TASK predicts that monoclinic Ag4 P1 S6 Sb1 (space group Cm, monoclinic) has an excess of the minimum direct energy gap over Eg (DFT, TASK functional) of 0.00 eV.

TASK predicts that rhombohedral Ag1 Te3 Y1 Zn1 (space group R3m, rhombohedral) has an excess of the minimum direct energy gap over Eg (DFT, TASK functional) of 0.32 eV.

TASK predicts that orthorhombic Cu3 P1 S2 Se2 (space group Pmn2_1, orthorhombic) has an excess of the minimum direct energy gap over Eg (DFT, TASK functional) of 0.05 eV.

TASK predicts that orthorhombic Ni1 Pt1 S2 (space group Pmna, orthorhombic) has an excess of the minimum direct energy gap over Eg (DFT, TASK functional) of 0.00 eV.